Calculated properties

ordered In0.5Ga0.5S0.5Se0.5, As-for-S substitution (AsS) in a sheet, 1/9 substitution / GGA-PBE / conduction band minimum below the vacuum level: 5.52 eV
N5 Sc4 Y1 [I4/m], (110) facet, t_film = 20.4 Å / GGA-PBE / conduction band minimum below the vacuum level: 3.70 eV
GeC (germanium carbide), freestanding sheet / HSE06 hybrid DFT / conduction band minimum below the vacuum level: 2.39 eV
ordered GeTe0.75Se0.25, freestanding sheet / PBE0@PBE / conduction band minimum below the vacuum level: 2.85 eV